| compound | case | functional | remark | result |
|---|---|---|---|---|
| amorphous oxide with a metal composition of In:Ga:Zn = 2:2:1 | In atom (bonded to 5 O at 2.12 to 2.26 Å), quenched structure 2, no defects | r2SCAN with semicore states | such values missed their lab check, which had only other elements; a learned potential made the glass | quadrupole coupling constant C_Q of ¹¹⁵In 277 MHz |
| CH2CO(a) → CH2C(a) + O(a) on the Ir(111) facet | - | harmonic transition-state theory on r2SCAN+rVV10//rev-vdW-DF2 | the same calculation in rev-vdW-DF2 missed its lab check on barriers | log10 of the forward rate coefficient in s⁻¹ at 200 °C -2.0; log10 of the forward rate coefficient in s⁻¹ at 300 °C 0.7; log10 of the forward rate coefficient in s⁻¹ at 400 °C 2.5; common logarithm of the rate constant of the back reaction in s⁻¹ per site, at 300 °C and unit coverages -1.9; log10 of the reactive uptake coefficient per gas-surface collision at T = 300 °C 0.0 |